Computed values

Formula & Symmetry & System & Method & Remark & Result \\
\hline
cubic Ru2 W1 Zn1 & Fm$\bar{3}$m & - & PBEsol+DMFT & - & maximum PM-phase persistent d-shell moment 0.000 Bohr magnetons; largest instantaneous d-shell magnetic moment 1.463 Bohr magnetons; quasi-particle mass in units of the bare band mass 1.068 \\
rhombohedral Co1 Cu3 Ni1 Ta1 & R3m & - & PBEsol+DMFT & - & maximum PM-phase persistent d-shell moment 0.278 Bohr magnetons; largest instantaneous d-shell magnetic moment 1.442 Bohr magnetons; quasi-particle mass in units of the bare band mass 1.291 \\
orthorhombic Na3 S2 Se2 V1 & Fmm2 & - & PBEsol+DMFT & - & maximum PM-phase persistent d-shell moment 0.000 Bohr magnetons; largest instantaneous d-shell magnetic moment 1.703 Bohr magnetons \\
CoPdAgIn & Pmmm & +3% shear strain between [001] and [010] & PBEsol+DMFT & - & maximum PM-phase persistent d-shell moment 1.637 Bohr magnetons; largest instantaneous d-shell magnetic moment 1.856 Bohr magnetons; quasi-particle mass in units of the bare band mass 7.393 \\
tetragonal Nb3 Zn2 & I4/mmm & - & PBEsol+DMFT & - & maximum PM-phase persistent d-shell moment 0.111 Bohr magnetons; largest instantaneous d-shell magnetic moment 1.778 Bohr magnetons; quasi-particle mass in units of the bare band mass 1.095 \\
Ca2Co4B4ON & Cmmm & +1.2% uniaxial strain along [100] & PBEsol+DMFT & - & maximum PM-phase persistent d-shell moment 0.188 Bohr magnetons; largest instantaneous d-shell magnetic moment 1.407 Bohr magnetons; quasi-particle mass in units of the bare band mass 1.454 \\
tetragonal Sn2 Ti1 Zr5 & I4/mmm & - & PBEsol+DMFT & - & maximum PM-phase persistent d-shell moment 0.471 Bohr magnetons; largest instantaneous d-shell magnetic moment 1.696 Bohr magnetons; quasi-particle mass in units of the bare band mass 1.104 \\
tetragonal Cu1 Fe1 S1 & P4/nmm & - & PBEsol+DMFT & - & maximum PM-phase persistent d-shell moment 0.287 Bohr magnetons; largest instantaneous d-shell magnetic moment 1.776 Bohr magnetons; quasi-particle mass in units of the bare band mass 1.420 \\
orthorhombic Co6 Sc3 Ti1 Zr2 & Cmmm & - & PBEsol+DMFT & - & maximum PM-phase persistent d-shell moment 0.397 Bohr magnetons; largest instantaneous d-shell magnetic moment 1.608 Bohr magnetons; quasi-particle mass in units of the bare band mass 1.673 \\
monoclinic Co2 Fe3 & C2/m & -1.2% biaxial strain in the (001) plane & PBEsol+DMFT & - & maximum PM-phase persistent d-shell moment 2.077 Bohr magnetons; largest instantaneous d-shell magnetic moment 2.502 Bohr magnetons \\
monoclinic Fe1 Se2 Ta1 Te1 & Pm & - & PBEsol+DMFT & not the ground state & maximum PM-phase persistent d-shell moment 2.533 Bohr magnetons; largest instantaneous d-shell magnetic moment 2.734 Bohr magnetons \\
trigonal Mo3 Se8 Zr1 & P$\bar{3}$m1 & - & PBEsol+DMFT & - & maximum PM-phase persistent d-shell moment 0.203 Bohr magnetons; largest instantaneous d-shell magnetic moment 1.848 Bohr magnetons; quasi-particle mass in units of the bare band mass 1.132 \\
tetragonal Fe1 Si1 Y1 & P4/nmm & - & PBEsol+DMFT & - & maximum PM-phase persistent d-shell moment 0.249 Bohr magnetons; largest instantaneous d-shell magnetic moment 1.693 Bohr magnetons; quasi-particle mass in units of the bare band mass 1.250 \\
Sc2VZnN & P4/mmm & - & PBEsol+DMFT & - & maximum PM-phase persistent d-shell moment 1.376 Bohr magnetons; largest instantaneous d-shell magnetic moment 2.223 Bohr magnetons \\
trigonal Mn1 Os2 Sc2 Sn1 & P$\bar{3}$m1 & - & PBEsol+DMFT & - & maximum PM-phase persistent d-shell moment 3.248 Bohr magnetons; largest instantaneous d-shell magnetic moment 3.454 Bohr magnetons \\
orthorhombic Mn3 Mo1 & Immm & -2.4% biaxial strain in the (001) plane, other dimensions held & PBEsol+DMFT & - & maximum PM-phase persistent d-shell moment 1.186 Bohr magnetons; largest instantaneous d-shell magnetic moment 2.268 Bohr magnetons; quasi-particle mass in units of the bare band mass 2.248 \\
KNi2Se2 & I4/mmm & at 12 GPa & PBEsol+DMFT & - & maximum PM-phase persistent d-shell moment 0.164 Bohr magnetons; largest instantaneous d-shell magnetic moment 1.026 Bohr magnetons; quasi-particle mass in units of the bare band mass 1.538 \\
layered LiNbO$_{2}$ & - & +2% biaxial strain in the (10-10) plane & PBEsol+DMFT & - & maximum PM-phase persistent d-shell moment 0.032 Bohr magnetons; largest instantaneous d-shell magnetic moment 1.512 Bohr magnetons \\
hexagonal B4 Ta1 V1 & P6/mmm & - & PBEsol+DMFT & - & maximum PM-phase persistent d-shell moment 0.232 Bohr magnetons; largest instantaneous d-shell magnetic moment 1.796 Bohr magnetons; quasi-particle mass in units of the bare band mass 1.177 \\
rhombohedral Hf2 N2 Nb1 & R3m & - & PBEsol+DMFT & - & maximum PM-phase persistent d-shell moment 0.085 Bohr magnetons; largest instantaneous d-shell magnetic moment 1.585 Bohr magnetons; quasi-particle mass in units of the bare band mass 1.014 \\
cubic Au1 N1 Ti3 & Pm$\bar{3}$m & +3% biaxial strain in the (001) plane, other dimensions held & PBEsol+DMFT & - & maximum PM-phase persistent d-shell moment 0.317 Bohr magnetons; largest instantaneous d-shell magnetic moment 1.609 Bohr magnetons; quasi-particle mass in units of the bare band mass 1.385 \\
Mn6AlGaN2 & Fm-3m & - & PBEsol+DMFT & - & maximum PM-phase persistent d-shell moment 2.642 Bohr magnetons; largest instantaneous d-shell magnetic moment 3.074 Bohr magnetons \\
NiPtF6 & R-3 & - & PBEsol+DMFT & - & maximum PM-phase persistent d-shell moment 1.916 Bohr magnetons; largest instantaneous d-shell magnetic moment 1.940 Bohr magnetons \\
hexagonal C1 Mn2 Sb1 & P6$_{3}$/mmc & - & PBEsol+DMFT & - & maximum PM-phase persistent d-shell moment 1.832 Bohr magnetons; largest instantaneous d-shell magnetic moment 2.605 Bohr magnetons; quasi-particle mass in units of the bare band mass 3.631 \\